Calculated properties

RPBE ΔSCF on r2SCAN+rVV10 geometries run on Ru(0001)-p(2×2)-O (θ = 1/4, hcp sites), surface Ru atom (bonded to 9 Ru, and to Cl and Ti of the adsorbate; 1.2 Å below the adsorbate-free surface's top heavy atom) beside intact adsorbed TiCl4, at a coverage of 0.99/nm² (remark: its lab check passed, but had no case like this; partly dissociated, with a bond stretched by over 18%; at best metastable, as a reacted form is lower; a bond of the surface opens) finished: core-level Ru 3d5/2 binding energy (from the Fermi level, calibrated to one measured line) = 279.80 eV, core-level Ru 3d5/2 binding-energy shift (relative to the substrate's own line) = -0.19 eV